Computed values

Bi10Mo3O24 in No. 5 was studied in r2SCAN meta-GGA, where its highest linear electro-optical (Pockels) coefficient equals 1.99 pm/V, its largest EO figure of merit n³r equals 23.1 pm/V and its largest n³r divided by the dielectric constant along the field equals 0.84 pm/V. CuInF6 in No. 148 was studied in r2SCAN meta-GGA, where its E above hull equals 9 meV/atom, its cohesive energy equals 3.67 eV per atom and its ρ equals 4.87 g/cm^3. Cu2MgSiSe2S2 in No. 5 was studied in r2SCAN meta-GGA (remark: signs depend on the cell's orientation), where its piezo constant e14 equals 0.13 C/m², its piezo constant e16 equals -0.18 C/m², its piezo constant e21 equals -0.11 C/m², its piezo constant e22 equals -0.03 C/m², its piezo constant e23 equals 0.12 C/m² and its piezo constant e25 equals 0.05 C/m². Zr10Ge7 in No. 162 was studied in r2SCAN meta-GGA, where its resistivity ρa at T = 300 K equals 120 uOhm cm and its resistivity ρc at T = 300 K equals 34 uOhm cm. Within r²SCAN+U, SrMgNiF6 in P-31c is found to have a F c-axis RMS displacement at 298 K of 0.126 Å and an rms displacement of F perpendicular to c at 298 K of 0.115 Å. Within HSE06 + spin-orbit coupling, positive charge carriers (holes) in ScInS3 in No. 36 is found to have a Seebeck coefficient at 300 K and a carrier concentration of 1e+18 cm⁻³ of 473 μV K⁻¹, a Seebeck coefficient at 300 K and a carrier concentration of 1e+19 cm⁻³ of 278 μV K⁻¹, a Seebeck coefficient at 300 K and a carrier concentration of 1e+20 cm⁻³ of 107 μV K⁻¹ and a Seebeck coefficient at 300 K and a carrier concentration of 1e+21 cm⁻³ of 32 μV K⁻¹. Within r2SCAN meta-GGA, LaBiV2O8 in No. 119 is found to have an E above hull of 7 meV/atom, a cohesive energy of 5.88 eV per atom, a ρ of 5.41 g/cm^3 and a formation energy E_f calculated with spin–orbit coupling (SOC) of -2.647 eV per atom. Within r2SCAN meta-GGA, MgPtTeO6 in No. 163 (at 600 K) is found to have a phonon thermal conductivity of 7.7 W/m·K, a phonon thermal conductivity of the isotopically pure crystal of 7.8 W/m·K, a lattice thermal conductivity κL for 100 nm grains of 5.7 W/m·K, a phonon thermal diffusivity Dph of 2.3 mm²/s, a ρc_v of 3.32 MJ/(m³ K) and a heat-capacity-weighted anharmonic phonon linewidth as a percentage of frequency of 2.1. In2Ga3As3S3 in No. 25 (at 600 K) was studied in r²SCAN+rVV10, where its 100 × F_cubic/F_harmonic at classical thermal displacements equals 25, its percent 4-phonon contribution to τ⁻¹ of heat-carrying phonons equals 38 and its Wigner coherence term as a percentage of total κL equals 8. Within r2SCAN meta-GGA, SrCaYRuO6 in No. 7 is found to have an average second-order on-site IFC of Sr atoms of 119 N/m, an average second-order on-site IFC of Ca atoms of 95 N/m, an average second-order on-site IFC of Y atoms of 254 N/m, an average second-order on-site IFC of Ru atoms of 556 N/m and an average second-order on-site IFC of O atoms of 175 N/m. Sr2PtTiO6 in No. 87 was studied in r2SCAN meta-GGA (remark: has imaginary modes), where its wavenumber of the most imaginary phonon mode equals -28 cm-1 and its max. phonon frequency equals 831 cm-1. Mg2CdSeS2 in Cmc21 was studied in r²SCAN+rVV10 and r²SCAN, where its largest longitudinal piezoelectric stress constant equals 0.52 C/m², its largest longitudinal piezoelectric charge coefficient equals 10.9 pC/N, its maximum shear piezoelectric response d_shear equals 15.3 pC/N, its magnitude of the hydrostatic piezoelectric coefficient dh equals 0.5 pC/N, its longitudinal g_max equals 142 mV m/N and its largest electromechanical coupling k_t² equals 4.3 %.